First-principles data

r²SCAN+U predicts that FeO(OH) (Fdd2, orthorhombic) has a maximum altermagnetic spin splitting of 0.41 eV, a mean altermagnetic band splitting of 0.084 eV and an energy of the lowest non-altermagnetic order relative to the lowest altermagnetic order of 67.5 meV per magnetic atom.
r2SCAN gives nickel iron selenide (NiFeSe4) (P2_1/c, monoclinic) a maximum altermagnetic spin splitting of 0.33 eV, a mean altermagnetic band splitting of 0.046 eV and an energy of the lowest non-altermagnetic order relative to the lowest altermagnetic order of 55.5 meV per magnetic atom.
r2SCAN gives RuSF3 (Cc, monoclinic) a maximum altermagnetic spin splitting of 0.27 eV, a mean altermagnetic band splitting of 0.056 eV and an energy of the lowest non-altermagnetic order relative to the lowest altermagnetic order of 1.2 meV per magnetic atom.
r²SCAN+U+rVV10 predicts that tungsten chloride (WCl4) (Fdd2, orthorhombic) has a maximum altermagnetic spin splitting of 0.27 eV, a mean altermagnetic band splitting of 0.055 eV and an energy of the lowest non-altermagnetic order relative to the lowest altermagnetic order of 4.1 meV per magnetic atom.
r²SCAN+rVV10 predicts that rubidium osmium tantalum oxide (Rb2OsTaO6) (Imma, orthorhombic) has a maximum altermagnetic spin splitting of 0.15 eV, a mean altermagnetic band splitting of 0.029 eV and an energy of the lowest non-altermagnetic order relative to the lowest altermagnetic order of 2.5 meV per magnetic atom.
r²SCAN+rVV10 predicts that lithium nickel scandium sulfide (LiNiScS3) (P6_322, hexagonal) has a maximum altermagnetic spin splitting of 0.30 eV, a mean altermagnetic band splitting of 0.039 eV and an energy of the lowest non-altermagnetic order relative to the lowest altermagnetic order of 30.9 meV per magnetic atom.
r2SCAN gives thallium copper manganese oxide (TlCuMnO2) (Ima2, orthorhombic) a maximum altermagnetic spin splitting of 0.31 eV, a mean altermagnetic band splitting of 0.052 eV and an energy of the lowest non-altermagnetic order relative to the lowest altermagnetic order of 27.0 meV per magnetic atom.
r2SCAN gives strontium calcium manganese antimonide (SrCaMnSb2) (Cc, monoclinic) a maximum altermagnetic spin splitting of 0.23 eV, a mean altermagnetic band splitting of 0.030 eV and an energy of the lowest non-altermagnetic order relative to the lowest altermagnetic order of 18.4 meV per magnetic atom.
r²SCAN+rVV10 predicts that molybdenum bromide (MoBr3) (R-3c, rhombohedral) has a maximum altermagnetic spin splitting of 0.15 eV, a mean altermagnetic band splitting of 0.033 eV and an energy of the lowest non-altermagnetic order relative to the lowest altermagnetic order of 9.8 meV per magnetic atom.
r²SCAN+U predicts that cobalt vanadium oxide (Co2VO5) (C2/c, monoclinic) has a maximum altermagnetic spin splitting of 0.39 eV, a mean altermagnetic band splitting of 0.104 eV and an energy of the lowest non-altermagnetic order relative to the lowest altermagnetic order of 27.6 meV per magnetic atom.
r2SCAN gives Fe2GeS4 (I-42m, tetragonal) a maximum altermagnetic spin splitting of 0.06 eV and an energy of the lowest non-altermagnetic order relative to the lowest altermagnetic order of 7.7 meV per magnetic atom.
r²SCAN+U+rVV10 predicts that manganese chloride (MnCl2) (P4_2/mnm, tetragonal) has a maximum altermagnetic spin splitting of 0.66 eV, a mean altermagnetic band splitting of 0.117 eV and an energy of the lowest non-altermagnetic order relative to the lowest altermagnetic order of 15.1 meV per magnetic atom.
r²SCAN+U predicts that Fe3V2SbO12 (Cc, monoclinic) has a maximum altermagnetic spin splitting of 0.40 eV, a mean altermagnetic band splitting of 0.081 eV and an energy of the lowest non-altermagnetic order relative to the lowest altermagnetic order of 20.7 meV per magnetic atom.
r2SCAN gives Mn2TeI2 (Cc, monoclinic) a maximum altermagnetic spin splitting of 0.33 eV, a mean altermagnetic band splitting of 0.072 eV and an energy of the lowest non-altermagnetic order relative to the lowest altermagnetic order of 12.7 meV per magnetic atom.
r²SCAN+U gives LiV4OF7 (P4mm, tetragonal) a maximum altermagnetic spin splitting of 0.63 eV, a mean altermagnetic band splitting of 0.185 eV and an energy of the lowest non-altermagnetic order relative to the lowest altermagnetic order of 4.4 meV per magnetic atom.
r²SCAN+U predicts that Mn2MoO5 (I41/amd) has a maximum altermagnetic spin splitting of 0.16 eV, a mean altermagnetic band splitting of 0.041 eV and an energy of the lowest non-altermagnetic order relative to the lowest altermagnetic order of 2.9 meV per magnetic atom.
r2SCAN gives Mn2OIBr (I4mm, tetragonal) a maximum altermagnetic spin splitting of 1.55 eV, a mean altermagnetic band splitting of 0.587 eV and an energy of the lowest non-altermagnetic order relative to the lowest altermagnetic order of 0.1 meV per magnetic atom.
r²SCAN+rVV10 gives CoMnPN3 (Cc, monoclinic) a maximum altermagnetic spin splitting of 0.33 eV and a mean altermagnetic band splitting of 0.066 eV.
r2SCAN predicts that silver cobalt fluoride (AgCoF5) (C2/c, monoclinic) has a maximum altermagnetic spin splitting of 0.10 eV, a mean altermagnetic band splitting of 0.013 eV and an energy of the lowest non-altermagnetic order relative to the lowest altermagnetic order of 8.1 meV per magnetic atom.
r²SCAN+U predicts that manganese vanadium oxide (Mn2VO5) (C2/c, monoclinic) has a maximum altermagnetic spin splitting of 0.27 eV, a mean altermagnetic band splitting of 0.080 eV and an energy of the lowest non-altermagnetic order relative to the lowest altermagnetic order of 5.0 meV per magnetic atom.
r2SCAN predicts that perovskite CaMnO3 (Pnma, orthorhombic) has a maximum altermagnetic spin splitting of 0.14 eV, a mean altermagnetic band splitting of 0.019 eV and an energy of the lowest non-altermagnetic order relative to the lowest altermagnetic order of 1.3 meV per magnetic atom.
r2SCAN predicts that NaLiFe2F6 (Pc) has a maximum altermagnetic spin splitting of 0.01 eV, a mean altermagnetic band splitting of 0.002 eV and an energy of the lowest non-altermagnetic order relative to the lowest altermagnetic order of 3.6 meV per magnetic atom.
r²SCAN+U predicts that CoMnO2 (Fd-3m) has a maximum altermagnetic spin splitting of 0.22 eV, a mean altermagnetic band splitting of 0.034 eV and an energy of the lowest non-altermagnetic order relative to the lowest altermagnetic order of 18.0 meV per magnetic atom.
r2SCAN predicts that Fe2O(AsO4) (I4_1/amd, tetragonal) has a maximum altermagnetic spin splitting of 0.30 eV, a mean altermagnetic band splitting of 0.098 eV and an energy of the lowest non-altermagnetic order relative to the lowest altermagnetic order of 30.4 meV per magnetic atom.
r²SCAN+U predicts that yttrium chromium oxide (YCrO3) (Pnma, orthorhombic) has a maximum altermagnetic spin splitting of 0.11 eV, a mean altermagnetic band splitting of 0.020 eV and an energy of the lowest non-altermagnetic order relative to the lowest altermagnetic order of 3.1 meV per magnetic atom.
r²SCAN+U predicts that sodium iron fluoride (NaFeF4) (P2_1/c, monoclinic) has a maximum altermagnetic spin splitting of 0.14 eV, a mean altermagnetic band splitting of 0.017 eV and an energy of the lowest non-altermagnetic order relative to the lowest altermagnetic order of -0.1 meV per magnetic atom.
r²SCAN+rVV10 predicts that Mn2SiSe4 olivine has a maximum altermagnetic spin splitting of 0.14 eV, a mean altermagnetic band splitting of 0.016 eV and an energy of the lowest non-altermagnetic order relative to the lowest altermagnetic order of 5.1 meV per magnetic atom.
r2SCAN predicts that IrTcF8 (C2/c) has a maximum altermagnetic spin splitting of 0.12 eV, a mean altermagnetic band splitting of 0.027 eV and an energy of the lowest non-altermagnetic order relative to the lowest altermagnetic order of 2.5 meV per magnetic atom.
r2SCAN gives NaFe(TeO3)2 (P2_1/c, monoclinic) a maximum altermagnetic spin splitting of 0.24 eV, a mean altermagnetic band splitting of 0.039 eV and an energy of the lowest non-altermagnetic order relative to the lowest altermagnetic order of 1.9 meV per magnetic atom.
r2SCAN predicts that GeRuO4 (I4_1md, tetragonal) has a maximum altermagnetic spin splitting of 0.52 eV, a mean altermagnetic band splitting of 0.098 eV and an energy of the lowest non-altermagnetic order relative to the lowest altermagnetic order of 86.9 meV per magnetic atom.
r²SCAN+U predicts that magnesium manganese chloride (MgMn2Cl6) (P4_2/mnm, tetragonal) has a maximum altermagnetic spin splitting of 0.58 eV and an energy of the lowest non-altermagnetic order relative to the lowest altermagnetic order of 0.9 meV per magnetic atom.
r²SCAN+rVV10 gives cesium magnesium manganese arsenide (CsMgMn3As3) (Pma2, orthorhombic) a maximum altermagnetic spin splitting of 0.28 eV, a mean altermagnetic band splitting of 0.051 eV and an energy of the lowest non-altermagnetic order relative to the lowest altermagnetic order of 0.4 meV per magnetic atom.